First-principles data

1. Nb2Mn2Si (C2/m): r²SCAN (remark: the magnetic order is undecided) net spin moment 0.0 μ_B/atom
2. TiNi2BaO6 (I4/mcm, tetragonal): r²SCAN+U (remark: the magnetic order is undecided) net spin moment 0.2 μ_B/atom
3. SnSc2Te5 (C2/m, monoclinic): r²SCAN+rVV10 net spin moment 0.0 μ_B/atom
4. Be9BO9N (Cm, monoclinic): r²SCAN net spin moment 0.0 μ_B/atom
5. silicon monosulfide (Cmcm, orthorhombic): r²SCAN+rVV10 net spin moment 0.0 μ_B/atom
6. Mn6Mo5Si8 (Pnma, orthorhombic): r²SCAN (remark: the magnetic order is undecided) net spin moment 0.8 μ_B/atom
7. PdCuC (P-3): r²SCAN net spin moment 0.0 μ_B/atom
8. CsP2N3F2 (P4332): HSEsol net spin moment 0.0 μ_B/atom
9. Al4CaAs4S (R-3m, rhombohedral): r²SCAN net spin moment 0.0 μ_B/atom
10. Sn4O9P2 (I-42m, tetragonal): r²SCAN+rVV10 net spin moment 0.0 μ_B/atom
11. Mn3BaSe4 (Cm, monoclinic): r²SCAN net spin moment 0.0 μ_B/atom
12. BiSnLa2 (Cmcm, orthorhombic): r²SCAN net spin moment 0.0 μ_B/atom
13. InAsSe3 (R-3, rhombohedral): r²SCAN+rVV10 net spin moment 0.0 μ_B/atom
14. Hf25Te52 (R-3, rhombohedral): rev-vdW-DF2 net spin moment 0.0 μ_B/atom
15. SnNiCaN2 (P21/m, monoclinic): r²SCAN net spin moment 0.0 μ_B/atom
16. CaBiO5P (P21/c, monoclinic): r²SCAN+rVV10 net spin moment 0.0 μ_B/atom
17. Zn3O2 (R-3m): r²SCAN net spin moment 0.0 μ_B/atom
18. Ti7Mn8Sn5 (I-4m2): r²SCAN net spin moment 0.8 μ_B/atom
19. HfSi2N4 (R-3, rhombohedral): r²SCAN net spin moment 0.0 μ_B/atom
20. VLa2O5 (P21/m, monoclinic): r²SCAN+U (remark: the magnetic order is undecided) net spin moment 0.1 μ_B/atom
21. bismuth niobate (P21, monoclinic): SCAN net spin moment 0.0 μ_B/atom
22. Mn7LiSe8 (Fm-3m, cubic): r²SCAN (remark: the magnetic order is undecided) net spin moment 0.0 μ_B/atom
23. Ti2RuO6 (P21/c): r²SCAN net spin moment 0.0 μ_B/atom
24. Fe3Mn (Pm-3m, cubic): r²SCAN net spin moment 0.7 μ_B/atom